DFT results

| Crystal | Symmetry | Theory | Direct-transition absorption onset at α = 1 × 10⁴ cm⁻¹ [eV] | Calculated energy difference ΔE (absorption onset minus band gap) [eV] | Direct-transition absorption onset at α = 10 × 10⁴ cm⁻¹ [eV] | Coefficient of direct absorption for 589 nm light [per μm] | Ideal solar conversion efficiency of a 0.5 micron thick PV cell without phonon-assisted absorption [%] |
|---|---|---|---|---|---|---|---|
| ZnSnSi2O6 | C2/c | r²SCAN shifted to the HSE06 gap | 4.36 | 0.10 | 4.44 | 0.00 | 0.0 |
| CoMnP4O12 | C2/c | r²SCAN+U shifted to the HSE06 gap | 5.89 | 1.06 | 8.23 | 0.00 | 0.0 |
| KCeI4 | C2/m | r²SCAN+rVV10 shifted to the HSE06 gap | 4.77 | 1.37 | 5.70 | 0.00 | 0.0 |
| AlTaO4 | Pbcn | r²SCAN shifted to the HSE06 gap | 5.19 | 0.19 | 5.43 | 0.00 | 0.0 |
| NaRaBO3 | C2/m | r²SCAN shifted to the HSE06 gap | 5.75 | 0.52 | 7.54 | 0.00 | 0.0 |
| β-NaVO3 | - | r²SCAN shifted to the HSE06 gap | 4.72 | 0.06 | 4.85 | 0.00 | 0.0 |
| dolomite-type BaTi(BO3)2 | - | r²SCAN shifted to the HSE06 gap | 4.61 | 0.36 | 4.87 | 0.00 | 0.0 |
| Rb2SnSi3O9 | P63/m | r²SCAN shifted to the HSE06 gap | 7.08 | 1.14 | 7.54 | 0.00 | 0.0 |
| Y2NiTiO6 | P21/c | r²SCAN+U shifted to the HSE06 gap | 4.58 | 0.15 | 4.70 | 0.00 | 0.0 |
| BaZnF4 | Cmc21 | r²SCAN shifted to the HSE06 gap | 8.36 | 1.22 | 8.81 | 0.00 | 0.0 |
| CuF3 | P6322 | r²SCAN shifted to the HSE06 gap | 3.71 | 0.15 | 3.82 | 0.00 | 0.5 |
| YBi(BO3)2 | R-3 | r²SCAN shifted to the HSE06 gap with spin–orbit coupling | 4.44 | 0.10 | 4.46 | 0.00 | 0.0 |
| C4H4CuN4O6 | Pmna | r²SCAN+rVV10 shifted to the HSE06 gap | 3.82 | 0.04 | 3.87 | 0.00 | 0.2 |
| KTlBe2F8 | C2/m | r²SCAN shifted to the HSE06 gap | 5.32 | 0.18 | 5.94 | 0.00 | 0.0 |
| Sc2S3 | R-3m | r²SCAN+rVV10 shifted to the HSE06 gap | 3.26 | 0.65 | 3.37 | 0.00 | 1.9 |
| CsRb2CuO2 | Pnnm | r²SCAN+rVV10 shifted to the HSE06 gap | 3.30 | 0.25 | 4.26 | 0.00 | 2.0 |